DFT results

AuCLa2Rh (P4/mmm); DFT-r2SCAN; unscreened Drude ħω_p: 4.25 eV; unscreened plasma energy (minimum over polarisation directions): 4.07 eV; lowest plasmon frequency: 7.90 eV; solar absorptance of an opaque sample: 46 %; T_vis of a 10 nm film: 31 %; bandwidth of hyperbolic dispersion: 0.00 eV
AuCuIn2Se4 (I-42m); r2SCAN+rVV10; reflection dip wavelength λ_dip: 540 nm; reflectivity at the dip: 26 %
Fe3Pd6Pt (P21/m); DFT-r2SCAN; minimum iron–palladium bond distance d_min: 2.57 Å; shortest Pd–Pd bond length: 2.68 Å; minimum palladium–platinum bond distance d_min: 2.71 Å
AgMgZn2 (Pmmn); DFT-r2SCAN; shear modulus of elasticity: 31.8 GPa; elastic modulus: 84.1 GPa; ν: 0.32; density: 6.82 g/cm3; bulk modulus B: 76.7 GPa; Ranganathan–Ostoja-Starzewski anisotropy index: 0.88
ErPdTl (P-62m); DFT-r2SCAN; interband ε2 averaged over 800–2500 nm: 30
ordered Ba0.75Ca0.25 (Immm); DFT-r2SCAN; net magnetic moment μ: 0.00 μB/atom
Br4CsTi (C2/c); r2SCAN+U+rVV10; hole effective mass along [001]: 2.0 m0
Ba5Ga6 (P63/mcm); DFT-r2SCAN; average Ba Bader charge: 1.01 e; average Ga Bader charge: -0.81 e
CuIr2Rh6 (C2/m); DFT-r2SCAN; resistivity–mean free path product along the worst axis: 8.84 ×10⁻¹⁶ Ω m²
Fe4MgO36P12 (P1); r2SCAN+U; Js: 0.15 T; spin polarization at the Fermi level: -100 %
Ba20PtRu11O48 (Pm); DFT-r2SCAN; ΔE_hull: 0.0 meV/atom; crystal binding energy relative to isolated atoms: 5.36 eV per atom; density: 6.27 g/cm3; heat of formation with spin-orbit effects included: -2.211 eV per atom
Ac2N5PaSn (Cmc21); DFT-r2SCAN; Pa 5f orbital occupancy per atom: 1.6; occupied Pa 5f band center relative to the valence band maximum: -1.15 eV; Sn 5s orbital occupancy per atom: 0.9; occupied Sn 5s band center relative to the valence band maximum: -7.94 eV; Sn 5p orbital occupancy per atom: 1.2; occupied Sn 5p band center relative to the valence band maximum: -3.35 eV
Al6LaNi4 (P-6m2); DFT-r2SCAN; incompressibility: 126 GPa
F4HPu (Cmcm); r2SCAN shifted to the HSE06 gap; direct optical absorption onset E_onset at 1 μm⁻¹: 3.54 eV; calculated absorption onset relative to the band gap: 0.00 eV; direct optical absorption onset E_onset at 10 μm⁻¹: 7.60 eV; direct-transition absorption coefficient α(589 nm): 0.00 per μm; ideal solar cell efficiency for a 0.5 μm thick absorber with direct absorption only: 0.6 %
Sr7CaMn2Fe6O24 (Amm2); r2SCAN+U; minimum iron–oxygen bond distance d_min: 1.90 Å; minimum manganese–oxygen bond distance d_min: 1.91 Å; minimum calcium–oxygen bond distance d_min: 2.48 Å; minimum strontium–oxygen bond distance d_min: 2.58 Å
Co5Pt6Cu (Cmmm); DFT-r2SCAN; resistivity–mean free path product along the worst axis: 14.7 ×10⁻¹⁶ Ω m²; spin polarisation of the current: 70 %